DFT results

With HSE06, we obtain for antimony on the aluminum site (Sb_Al) in ordered In₀.₂₅Al₀.₇₅P [P4̄3m, no. 215] (ordered alloy) a distance from the Sb atom to its nearest neighbour, P (charge +2) of 2.49 Å, a displacement of the Sb atom from the lattice site (charge +2) of 0.01 Å, a distance from the Sb atom to its nearest neighbour, P (charge 0) of 2.62 Å, a displacement of the Sb atom from the lattice site (charge 0) of 0.13 Å, a distance from the Sb atom to its nearest neighbour, P (charge -1) of 2.57 Å and a displacement of the Sb atom from the lattice site (charge -1) of 0.75 Å.